r2SCAN meta-GGA run on HfTa2AlC2 (P63/mmc) (remark: metallic, and in good metals electrons carry most of the heat) finished: bulk over shear modulus = 1.40, longitudinal sound speed = 5.95 km/s, transverse sound speed = 3.60 km/s, mean sound speed = 3.98 km/s, Debye temperature = 495 K, minimum lattice thermal conductivity = 1.3 W/(m K)
r2SCAN meta-GGA run on BiHfZrO6 (Cmm2) finished: electron density of states mass = 1.2 m_e, effective density of conduction states at 300 K = 3.1e+19 per cm³, distance to the next conduction band = 3.26 eV, hole mass = 0.95 m_e, hole density of states mass = 3.0 m_e, effective density of valence states at 300 K = 1.3e+20 per cm³